Simulation summary

ThSi2-type YSi2, Zr_{Y}, 1 out of 10 by PET-OMAD-S (machine-learned potential) → ΔE_sub 0.73 eV
hexagonal ordered Mg2IrGe0.5Si0.5 in P-6m2, Al_{Ge}, 1 out of 4 by LDA+SOC (remark: doubtful: it includes the strain energy of another functional's geometry) → ΔE_sub -0.10 eV
SrCaInN in Cmcm, Pb substituting for Ca, 1 in 8 by r2SCAN meta-GGA → ΔE_sub 1.68 eV
orthorhombic PdGeS in Pca21, Tl_{Ge}, 1 out of 8 by SevenNet-0 (machine-learned potential) → ΔE_sub 0.68 eV